{"formula": "Mo((CH3)3CN)2(N(CH3)2)2 adsorbed on Mo(321) precovered with 3.0 N(CH3)2 per nm²", "case": "1.67 nm² surface supercell", "xc": "optB88-vdW//rev-vdW-DF2", "remark": "the same calculation in rev-vdW-DF2 missed its lab check on clean surfaces; the program warned about an electronic state; an adsorbed state may be short-lived; it binds differently on the clean surface", "change in E_ads with respect to the pristine surface (positive = less strongly bound) [eV]": 3.79}
{"formula": "Ir(MeCp)(chd) adsorbed on Ir(211) precovered with 1.6 (MeCp) per nm²", "case": "1.82 nm² cell, chd: 1,3-cyclohexadiene", "xc": "RPBE//rev-vdW-DF2", "remark": "the same calculation in rev-vdW-DF2 missed its lab check on clean surfaces; an adsorbate's ring lies on the surface, and has nearly left its metal; an adsorbed state may be short-lived", "change in E_ads with respect to the pristine surface (positive = less strongly bound) [eV]": 3.07}
{"formula": "Ru(C6H6)(chd) adsorbed on Ru(10-15) precovered with 1.2 chd per nm²", "case": "1.69 nm² cell, chd: 1,3-cyclohexadiene", "xc": "rev-vdW-DF2", "remark": "this method missed its lab check on clean surfaces; an adsorbate's ring lies on the surface, and has nearly left its metal; an adsorbed state may be short-lived", "change in E_ads with respect to the pristine surface (positive = less strongly bound) [eV]": 0.81}
{"formula": "SiH2I2 adsorbed on Ni-terminated δ-Ni2Si(100) (axes b < a < c) precovered with 5.7 CO per nm²", "case": "1.05 nm² cell", "xc": "optB88-vdW//rev-vdW-DF2", "remark": "the same calculation in rev-vdW-DF2 missed its lab check on clean surfaces; the layer rearranges into a higher form than its reference, and a lower one may exist; it may split as it lands; an adsorbate has partly split; an adsorbed state may be short-lived", "change in E_ads with respect to the pristine surface (positive = less strongly bound) [eV]": 0.85}